Computed values

## Al1 Cl3 [R-3, No. 148]
LAK results
remark: doubtful: it includes the strain energy of another functional's geometry
ΔHf: -1.8 eV atom⁻¹
measured: Al1 Cl3 (C2/m): formation enthalpy -704 kJ/mol (298 K)

## α-Ga2O3 [R-3c]
r²SCAN results
ΔHf: -2.1 eV atom⁻¹
measured: Ga2O3 (C2/m): formation enthalpy -259.9 kcal/mol, or -2.254 eV/atom (298 K)

## Bi3 Sr2 [Immm, No. 71]
r²SCAN results
ΔHf: -0.8 eV atom⁻¹

## Cu3 In5 Ni2 [Cm, No. 8]
MACE-MPA-0 (machine-learned potential) results
ΔHf: -0.1 eV atom⁻¹

## ordered InP₀.₃₇₅Sb₀.₆₂₅ [Cm, No. 8]
GGA-PBEsol results
ΔHf: -0.1 eV atom⁻¹

## Pd2Ni3GeSi3 [Amm2]
LAK results
remark: doubtful: it includes the strain energy of another functional's geometry
ΔHf: -0.2 eV atom⁻¹

## WRh3Al2 [P4/mmm]
GGA-PBEsol results
ΔHf: -0.8 eV atom⁻¹

## Mo1 S2 Se2 Ta1 [Pmc2₁, No. 26], freestanding sheet, layer count 1
HSE06+D3(BJ) results
remark: doubtful: it includes the strain energy of another functional's geometry
ΔHf: -0.8 eV atom⁻¹

## As2 Hf6 V1 [P-62m, No. 189]
r²SCAN results
ΔHf: -0.6 eV atom⁻¹

## ordered Pd₅Zn₀.₇₅Cd₀.₂₅ [I4/mmm, No. 139]
r²SCAN results
ΔHf: -0.2 eV atom⁻¹

## Br1 I1 Sc1 [P2₁/m, No. 11], freestanding sheet, layer count 1
rVV10 results
ΔHf: -1.5 eV atom⁻¹

## Ca3 Ge1 In3 Pd2 [P-62m, No. 189]
HSE results
remark: doubtful: it includes the strain energy of another functional's geometry
ΔHf: -0.7 eV atom⁻¹

## Cu1 Ni1 Zr2 [P2₁/m, No. 11]
mBEEF results
remark: doubtful: it includes the strain energy of another functional's geometry
ΔHf: -0.3 eV atom⁻¹

## Ca1 Cl1 Cs2 I3 [Immm, No. 71]
r²SCAN results
ΔHf: -2.1 eV atom⁻¹

## alpha-Si3N4 [P31c]
r2SCAN+D3(BJ)-ATM results
remark: doubtful: it includes the strain energy of another functional's geometry
ΔHf: -1.3 eV atom⁻¹
measured: formation enthalpy -828.9 kJ/mol (α)

## Gd1 Pd1 Sn1 [P-62m, No. 189]
PET-OMat-S (machine-learned potential) results
ΔHf: -0.9 eV atom⁻¹

## Si4 Ti1 W2 Zr3 [Amm2, No. 38]
r²SCAN results
ΔHf: -0.7 eV atom⁻¹

## Al3 Ga1 Ni8 Sc2 Ti2 [Cm, No. 8]
HSE results
remark: doubtful: it includes the strain energy of another functional's geometry
ΔHf: -0.6 eV atom⁻¹

## As1 Rh1 Te1 [P2₁3, No. 198]
BEEF-vdW results
ΔHf: -0.4 eV atom⁻¹

## Cd1 Hg4 Se2 Te4 Zn1 [C2, No. 5]
HSE results
ΔHf: -0.3 eV atom⁻¹

## Au2 Ca1 In8 Ir2 Sr3 [Cm, No. 8]
r²SCAN results
ΔHf: -0.6 eV atom⁻¹

## Br6 In1 Rh1 [C2, No. 5], freestanding sheet, layer count 1
r2SCAN+D3(BJ) results
ΔHf: -0.9 eV atom⁻¹

## wurtz-stannite Ag₂CdSiS₄
r2SCAN+D3(BJ)+SOC results
ΔHf: -0.6 eV atom⁻¹

## Al4 As3 Ga1 P2 [I-4m2, No. 119]
GAM results
remark: doubtful: it includes the strain energy of another functional's geometry
ΔHf: 0.0 eV atom⁻¹

## In5 Pd1 Y3 [P-62m, No. 189]
OFR2 results
remark: doubtful: it includes the strain energy of another functional's geometry
ΔHf: -0.7 eV atom⁻¹

## Al3 In5 P2 Sb6 [Pm, No. 6]
rMS-RPBEl results
remark: doubtful: it includes the strain energy of another functional's geometry
ΔHf: -0.1 eV atom⁻¹

## S2 Zr1 [Fd-3m, No. 227]
GGA-PBEsol results
ΔHf: -1.6 eV atom⁻¹
measured: S2 Zr1 (trigonal, P-3m1): formation enthalpy -569 kJ/mol, or -1.97 eV/atom

## Mg1 O4 W1 [I4₁/a, No. 88]
r²SCAN results
ΔHf: -2.5 eV atom⁻¹
measured: Mg1 O4 W1 (monoclinic, P2/c): formation enthalpy -1535 kJ/mol, or -2.652 eV/atom (298 K)

## Co9 Ir5 [P3m1, No. 156]
r²SCAN results
remark: doubtful: it includes the strain energy of another functional's geometry
ΔHf: 0.0 eV atom⁻¹

## Al2 Ge1 Ni2 Ta1 [I4/mmm, No. 139]
SCAN results
remark: doubtful: it includes the strain energy of another functional's geometry
ΔHf: -0.5 eV atom⁻¹

## S3 Se1 Sn1 Zr1 [Pmn2₁, No. 31], freestanding sheet, layer count 1
rVV10 results
ΔHf: -0.9 eV atom⁻¹

## Au1 Pt4 Sn1 [P2₁/m, No. 11]
r2SCAN+SOC results
remark: doubtful: it includes the strain energy of another functional's geometry
ΔHf: -0.2 eV atom⁻¹